Computed values

- NpSr₂Rb₂O₆ in No. 12: r2SCAN+U electron occupation of the 2p subshell per oxygen atom 4.9, VBM-referenced center of mass of the occupied O 2p partial DOS -1.50 eV
- InAuLa₂ in No. 123: r2SCAN electron occupation of the 5s subshell per indium atom 1.2, In 5s-band center vs. EF (occupied states) -5.26 eV, electron occupation of the 5p subshell per indium atom 2.0, In 5p-band center vs. EF (occupied states) -1.39 eV
- GaCaBaGe in No. 38: r2SCAN electron occupation of the 5p subshell per barium atom 6.0, Ba 5p-band center vs. EF (occupied states) -13.73 eV, electron occupation of the 4s subshell per gallium atom 1.4, Ga 4s-band center vs. EF (occupied states) -5.82 eV, electron occupation of the 4p subshell per gallium atom 2.8, Ga 4p-band center vs. EF (occupied states) -1.72 eV
- LaPN₂ in No. 15: r2SCAN electron occupation of the 2p subshell per nitrogen atom 4.0, VBM-referenced center of mass of the occupied N 2p partial DOS -2.88 eV
- Cu₃SmPb₂Sr₂O₈ in No. 123: r2SCAN+U electron occupation of the 3d subshell per copper atom 9.3, VBM-referenced center of mass of the occupied Cu 3d partial DOS -3.57 eV, electron occupation of the 2p subshell per oxygen atom 5.1, VBM-referenced center of mass of the occupied O 2p partial DOS -2.83 eV
- MnTl₂SiS₄ in No. 15: r2SCAN+rVV10 electron occupation of the 3p subshell per sulfur atom 4.7, VBM-referenced center of mass of the occupied S 3p partial DOS -2.65 eV
- Ga₂Pt₅Pd in No. 55: r2SCAN electron occupation of the 4d subshell per palladium atom 9.2, Pd 4d-band center vs. EF (occupied states) -3.08 eV, electron occupation of the 5d subshell per platinum atom 8.9, Pt 5d-band center vs. EF (occupied states) -3.34 eV, electron occupation of the 4s subshell per gallium atom 1.3, Ga 4s-band center vs. EF (occupied states) -6.57 eV
- Pt₂PdRuLa₆ in No. 146: r2SCAN electron occupation of the 4d subshell per palladium atom 9.2, Pd 4d-band center vs. EF (occupied states) -3.45 eV, electron occupation of the 5d subshell per platinum atom 8.9, Pt 5d-band center vs. EF (occupied states) -3.83 eV
- CrTaP in No. 62: r2SCAN electron occupation of the 5d subshell per tantalum atom 4.2, Ta 5d-band center vs. EF (occupied states) -3.27 eV, electron occupation of the 3d subshell per chromium atom 5.3, Cr 3d-band center vs. EF (occupied states) -2.18 eV, electron occupation of the 3p subshell per phosphorus atom 3.6, P 3p-band center vs. EF (occupied states) -5.57 eV
- Cr₂BiCaO₈ in No. 22: r2SCAN+U electron occupation of the 2p subshell per oxygen atom 4.8, O 2p-band center vs. EF (occupied states) -4.37 eV
- TaKB₂O₆ in No. 31: r2SCAN electron occupation of the 2p subshell per oxygen atom 4.9, VBM-referenced center of mass of the occupied O 2p partial DOS -2.68 eV
- VFr₂Br₆ in No. 139: r2SCAN+U+rVV10 electron occupation of the 3d subshell per vanadium atom 3.4, VBM-referenced center of mass of the occupied V 3d partial DOS -2.28 eV, electron occupation of the 4p subshell per bromine atom 5.5, VBM-referenced center of mass of the occupied Br 4p partial DOS -1.45 eV
- Ce₂CaSe₂F₄ in No. 139: r2SCAN electron occupation of the 5d subshell per cerium atom 1.3, VBM-referenced center of mass of the occupied Ce 5d partial DOS -3.90 eV, electron occupation of the 4f subshell per cerium atom 1.2, VBM-referenced center of mass of the occupied Ce 4f partial DOS -0.38 eV, electron occupation of the 4p subshell per selenium atom 4.6, VBM-referenced center of mass of the occupied Se 4p partial DOS -2.68 eV
- Gd2Ti2O7 in Cmc21: r2SCAN electron occupation of the 5d subshell per gadolinium atom 1.1, VBM-referenced center of mass of the occupied Gd 5d partial DOS -2.80 eV, electron occupation of the 4f subshell per gadolinium atom 7.1, VBM-referenced center of mass of the occupied Gd 4f partial DOS -2.65 eV, electron occupation of the 3d subshell per titanium atom 2.0, VBM-referenced center of mass of the occupied Ti 3d partial DOS -2.99 eV
- Pd₄YGe₁₂ in No. 204: r2SCAN electron occupation of the 4d subshell per yttrium atom 2.0, Y 4d-band center vs. EF (occupied states) -2.58 eV, electron occupation of the 4d subshell per palladium atom 9.2, Pd 4d-band center vs. EF (occupied states) -3.96 eV, electron occupation of the 4s subshell per germanium atom 1.5, Ge 4s-band center vs. EF (occupied states) -8.22 eV
- La2YMgCo in P4/mmm: r2SCAN electron occupation of the 3d subshell per cobalt atom 7.9, Co 3d-band center vs. EF (occupied states) -2.12 eV